DFT results

a-InGaZnO4 (low density, 5.24 g/cc), O atom (neighbours Zn at 1.97 Å (which has 4 O), Zn at 2.05 Å (4 O), In at 2.09 Å (5 O), Zn at 2.13 Å (4 O); 3.0 Å from the defect) at an O vacancy holding two H (charge 0; as two H on metals; the missing O was bonded to 1 In, 1 Ga and 1 Zn; nearest metals Ga at 1.7 Å, Zn at 1.8 Å, In at 2.7 Å, Zn at 2.8 Å and In at 3.5 Å) by HSE06 ΔSCF on r2SCAN geometries (remark: not checked against measurements; a learned potential made the glass) → XPS chemical shift ΔEb of the O 1s level relative to its mean in the defect-free film -0.18 eV